DFT results

RuCoAl12 (Amm2), neutral vacant Al site (next to 10 Al and 1 Ru), 28-atom supercell | PBE | avg. 1NN radial relaxation around the defect (+ outward, − inward) -0.104 Å | maximum host-atom displacement Δr_max 0.261 Å
Li2NbBiO6 (R-3), neutral vacant Li site, 40-atom supercell | PBEsol | avg. 1NN radial relaxation around the defect (+ outward, − inward) 0.108 Å | maximum host-atom displacement Δr_max 0.110 Å
In2Ga5As7 (P1), neutral In-on-As antisite (site 2 of 7), 28-atom cell | PBE | avg. 1NN radial relaxation around the defect (+ outward, − inward) 0.110 Å | maximum host-atom displacement Δr_max 0.152 Å
Ti4CN3 (Pmmm), neutral vacant Ti site (site 1 of 3), 32-atom supercell | LDA | avg. 1NN radial relaxation around the defect (+ outward, − inward) 0.044 Å | maximum host-atom displacement Δr_max 0.067 Å
Al2CTe (R3m), neutral vacant C site, 28-atom supercell | PBEsol | avg. 1NN radial relaxation around the defect (+ outward, − inward) 0.125 Å | maximum host-atom displacement Δr_max 0.715 Å
MgZn5O6 (Cm), neutral vacant Zn site (site 2 of 5), 36-atom supercell | r2SCAN | avg. 1NN radial relaxation around the defect (+ outward, − inward) 0.280 Å | maximum host-atom displacement Δr_max 0.578 Å
SnGeSeTe (R3m), neutral vacant Se site, 28-atom supercell | r2SCAN | avg. 1NN radial relaxation around the defect (+ outward, − inward) -0.101 Å | maximum host-atom displacement Δr_max 0.179 Å
NbW2MoSi8 (P2/m), neutral vacant Si site (next to 2 Nb, 5 Si and 3 W), 24-atom supercell | LDA | avg. 1NN radial relaxation around the defect (+ outward, − inward) -0.013 Å | maximum host-atom displacement Δr_max 0.089 Å
Ti6AlTlN2 (Fm-3m), neutral vacant Al site, 40-atom supercell | PBE | avg. 1NN radial relaxation around the defect (+ outward, − inward) 0.057 Å | maximum host-atom displacement Δr_max 0.057 Å
YNi2B2C (I4/mmm), neutral vacant B site, 30-atom supercell | PBEsol | avg. 1NN radial relaxation around the defect (+ outward, − inward) -0.232 Å | maximum host-atom displacement Δr_max 0.232 Å
Bi2O2Se (I4/mmm), neutral vacant Bi site, 25-atom supercell | PBE | avg. 1NN radial relaxation around the defect (+ outward, − inward) 0.174 Å | maximum host-atom displacement Δr_max 0.175 Å
NiPS3 (C2/m), neutral vacant P site, 30-atom supercell | PBE+D3(BJ) | avg. 1NN radial relaxation around the defect (+ outward, − inward) -0.408 Å | maximum host-atom displacement Δr_max 1.050 Å
Li16Nb2N8O (R-3), neutral vacant N site (site 1 of 2), 27-atom supercell | PBE | avg. 1NN radial relaxation around the defect (+ outward, − inward) 0.104 Å | maximum host-atom displacement Δr_max 0.275 Å
In2Ga6Se5S3 (P3m1), neutral In-on-S antisite (site 2 of 3), 48-atom cell | PBE+D3(BJ) | avg. 1NN radial relaxation around the defect (+ outward, − inward) 0.255 Å | maximum host-atom displacement Δr_max 0.303 Å
NiAs-type NiBi (P63/mmc), neutral Bi-on-Ni antisite, 32-atom cell | r2SCAN | avg. 1NN radial relaxation around the defect (+ outward, − inward) 0.222 Å | maximum host-atom displacement Δr_max 0.282 Å
RuCo3Al4 (P4/mmm), neutral Co-on-Al antisite (14-fold site), 32-atom cell | PBEsol | avg. 1NN radial relaxation around the defect (+ outward, − inward) -0.015 Å | maximum host-atom displacement Δr_max 0.044 Å
Zn4Si3GeN8 (P1), neutral vacant Zn site (site 1 of 4), 32-atom supercell | r2SCAN | avg. 1NN radial relaxation around the defect (+ outward, − inward) 0.125 Å | maximum host-atom displacement Δr_max 0.201 Å
In2GaP2Sb (P3m1), neutral vacant P site (next to 1 Ga and 3 In), 24-atom supercell | PBEsol | avg. 1NN radial relaxation around the defect (+ outward, − inward) -0.369 Å | maximum host-atom displacement Δr_max 0.407 Å
Si2N2O (Cmc2_1), neutral vacant O site, 40-atom supercell | PBEsol | avg. 1NN radial relaxation around the defect (+ outward, − inward) -0.244 Å | maximum host-atom displacement Δr_max 0.255 Å
HfSSe (P3m1), neutral vacant Hf site, 27-atom supercell at +1.5% (0001) epitaxial strain | PBE+D3(BJ) | avg. 1NN radial relaxation around the defect (+ outward, − inward) 0.208 Å | maximum host-atom displacement Δr_max 0.968 Å
TaW2Mo2N5 (P3m1), neutral vacant W site (site 1 of 2), 40-atom supercell | PBE | avg. 1NN radial relaxation around the defect (+ outward, − inward) 0.037 Å | maximum host-atom displacement Δr_max 0.154 Å
InAlAsP (Pmm2), neutral P-on-As antisite, 32-atom cell | PBEsol | avg. 1NN radial relaxation around the defect (+ outward, − inward) -0.063 Å | maximum host-atom displacement Δr_max 0.069 Å
In3AlO6 (R3), neutral In vacancy (site 3 of 3), 40-atom cell | PBE | avg. 1NN radial relaxation around the defect (+ outward, − inward) 0.171 Å | maximum host-atom displacement Δr_max 0.213 Å
Mo2Se3Te (P3m1), neutral vacant Mo site (next to 3 Se and 3 Te), 24-atom supercell | r2SCAN+D3(BJ) | avg. 1NN radial relaxation around the defect (+ outward, − inward) -0.063 Å | maximum host-atom displacement Δr_max 0.112 Å